Crystal  Functional  Remark  Rate per path of hopping on the terrace (25 °C) [s⁻¹]  Rate per path of hopping on the terrace (100 °C) [s⁻¹]  Rate per path of hopping on the terrace (250 °C) [s⁻¹]  Rate per path of hopping on the terrace (400 °C) [s⁻¹]
a single Cu adatom at a B step (with a triangular microfacet), with Ta in every second site of its edge, of Cu(111)  transition-state theory on PBEsol with r²SCAN+rVV10's prefactor  the same calculation in r2SCAN+rVV10 missed its lab check on barriers; the adatom is metastable, as it's lower once it enters or rearranges the surface; the added element's arrangement is assumed; only a scale, as the barrier is under 3 kT  3.6e+11  5.1e+11  7.7e+11  9.6e+11
a single Ir adatom at a B step (with a triangular microfacet), with In in every second site of its edge, of Ir(111)  transition-state theory on r²SCAN+rVV10  this method missed its lab check on barriers; the adatom is metastable, as it's lower once it enters or rearranges the surface; the added element's arrangement is assumed  1.8e+06  3e+07  7.3e+08  4.3e+09
isolated Rh adatom at an Mn-alloyed B-type step edge on Rh(111) (Mn in alternate edge sites)  transition-state theory on r²SCAN+rVV10 with PBEsol's prefactor  this method missed its lab check on barriers; the adatom is metastable, as it's lower once it enters or rearranges the surface; the added element's arrangement is assumed  6.6e+08  3.4e+09  2.2e+10  6.1e+10
lone Pt adatom at an A-type step edge on the Pt(111) surface  transition-state theory on PBEsol  the same calculation in r2SCAN+rVV10 missed its lab check on barriers  3.2e+07  2.9e+08  3.6e+09  1.5e+10